{"compound": "scandium indium telluride (ScIn3Te6)", "space_group": "R3", "method": "DFT-r2SCAN", "mean atomic volume [Å³ per atom]": 32}
{"compound": "Ca5Te3SSe", "space_group": "Cm", "method": "DFT-HSE06", "calculated E_gap [eV]": 2.3}
{"compound": "In2SrCl2Br2", "space_group": "C2/m", "method": "DFT-HSE06", "calculated E_gap [eV]": 3.5}
{"compound": "antiperovskite Cr3GaN", "space_group": "Pm-3m", "method": "DFT-r2SCAN", "Poisson's ratio (Voigt–Reuss–Hill average)": 0.299, "longitudinal wave velocity of the polycrystalline aggregate [km/s]": 7.638, "transverse elastic wave velocity in the polycrystal [km/s]": 4.092, "Debye temperature ΘD from the average sound velocity [K]": 611.7}
{"compound": "Ca2LaY intermetallic", "space_group": "P4mm", "method": "rMS-RPBEl", "formation energy per atom [eV atom⁻¹]": 0.1}
{"compound": "strontium mercury oxide (Sr2HgO3)", "space_group": "R-3m", "method": "DFT-r2SCAN", "calculated minimum direct band gap [eV]": 2.860}
{"compound": "indium gallium aluminum arsenide (InGa3Al2As6)", "space_group": "P3m1", "method": "DFT-r2SCAN", "remark": "without LO-TO splitting", "top zone-centre optical mode [cm^-1]": 376}
{"compound": "barium zirconium niobium oxide (Ba2ZrNbO6)", "space_group": "Fm-3m", "system": "external pressure of 4 GPa", "method": "PBEsol+DMFT", "maximum long-time d-shell magnetic moment in the paramagnetic phase [μ_B]": 0.253, "largest unscreened (instantaneous) d-shell local moment [μ_B]": 1.458, "mass enhancement m*/m": 1.251}
{"compound": "Ru3Zn intermetallic", "space_group": "I4/mmm", "method": "DFT-HSE06", "bulk modulus B [GPa]": 274}
{"compound": "Hf3ZrRh2", "space_group": "P4/mmm", "system": "on the lattice of Hf3TaRh2", "method": "DFT-r2SCAN", "ρλ figure of merit for c-axis transport [10⁻¹⁶ Ω m²]": 24.89}
{"compound": "MnZnCo2Se4", "space_group": "P-42m", "method": "DFT-PBEsol", "remark": "doubtful", "formation energy per atom [eV atom⁻¹]": -0.3}
{"compound": "InAsO4", "space_group": "I41/amd", "method": "r2SCAN+D4", "harmonic mean of the directional hole effective masses [mₑ]": 3.156}
{"compound": "niobium titanium aluminum boride (NbTi2AlB)", "space_group": "P4/mmm", "system": "fixed HfTi2AlB cell", "method": "DFT-r2SCAN", "mean nearest-neighbour distance [Å]": 2.342, "mean Nb-site bond distance (CN = 2) [Å]": 2.246}
{"compound": "CaAl2SiGeO8", "space_group": "P3", "method": "SevenNet-l3i5 (machine-learned potential)", "transverse elastic wave velocity in the polycrystal [km/s]": 3.646, "Debye temperature ΘD from the average sound velocity [K]": 507.1}
{"compound": "Cd4SSe3", "space_group": "Pm", "system": "biaxially strained by -1.6% in the (001) plane", "method": "DFT-HSE06", "remark": "without LO-TO splitting", "top zone-centre optical mode [cm^-1]": 267}
{"compound": "Al4SbP3", "space_group": "P21", "method": "MS1", "formation energy per atom [eV atom⁻¹]": -0.4}
{"compound": "NbMoSSe3", "space_group": "P3m1", "method": "GFN1-xTB (tight binding)", "remark": "doubtful: it relaxed to a cell whose proportions differ from the given one's by over 8%", "density of electronic states g(E) within roughly 0.2 eV on either side of the Fermi level [states/eV per atom]": 0.781}
{"compound": "In2ZnS2Te2", "space_group": "P1", "method": "optB86b-vdW", "calculated E_gap [eV]": 0.9}
{"compound": "L21 AlRu2Nb", "system": "-0.8% uniaxial strain parallel to [001]", "method": "DFT-HSE06", "remark": "doubtful", "calculated minimum direct band gap [eV]": 0.517}
{"compound": "CdBe7S5Se3", "space_group": "P3m1", "method": "DFT-r2SCAN", "mean atomic volume [Å³ per atom]": 17}
{"compound": "Ir4Sb4TeSe3", "space_group": "R3", "method": "r2SCAN+SOC", "remark": "doubtful: it includes the strain energy of another functional's geometry", "formation energy per atom [eV atom⁻¹]": -0.5}
{"compound": "Mg2Cd2SeTe3", "space_group": "P3m1", "method": "HSE03", "calculated E_gap [eV]": 1.9}
{"compound": "Ga2Rh4Ba2AsP", "space_group": "Amm2", "method": "PET-OMat-S (machine-learned potential)", "mean atomic volume [Å³ per atom]": 22}
{"compound": "cubic distrontium silicide", "method": "GLLB-SC", "calculated E_gap [eV]": 1.2}
{"compound": "potassium barium mercury arsenide (KBaHgAs)", "space_group": "F-43m", "method": "DFT-PBEsol", "lowest q = 0 optical phonon frequency ν_opt (minus sign if imaginary) [cm^-1]": 54.28, "Δn (ne − no)": 0.000}
{"compound": "SnAl4SiSe2", "space_group": "I-4", "method": "r2SCAN+D3(BJ)", "formation energy per atom [eV atom⁻¹]": -0.3}
{"compound": "SrMgPd2Zn intermetallic", "space_group": "I-4m2", "method": "DFT-PBEsol", "ρλ figure of merit for c-axis transport [10⁻¹⁶ Ω m²]": 17.15}
{"compound": "ScLuAs2O8", "space_group": "I-4", "method": "optB88-vdW", "harmonic mean of the directional hole effective masses [mₑ]": 1.668, "energy relative to the composition-weighted average of LuAsO4 and ScAsO4 in their I41/a forms [meV atom⁻¹]": 7.509}
{"compound": "As3GaN4", "space_group": "P3m1", "method": "LAK", "density of electronic states g(E) within roughly 0.2 eV on either side of the Fermi level [states/eV per atom]": 0.129}
{"compound": "MoSiC2", "space_group": "R3m", "method": "DFT-r2SCAN", "mass per unit volume [g cm⁻³]": 5.290, "mean nearest-neighbour distance [Å]": 1.929, "lattice parameter along the a axis [Å]": 3.106, "c lattice constant [Å]": 16.68, "mean Mo-site bond distance (CN = 4) [Å]": 2.049}
{"compound": "lanthanum manganese oxide (La2MnO2)", "space_group": "I4/mmm", "method": "r2SCAN+SOC", "remark": "not the ground state", "net magnetic moment μ [μB per atom]": 1.0}
{"compound": "RuRh", "space_group": "Pmma", "method": "DFT-HSE06", "mean atomic volume [Å³ per atom]": 13}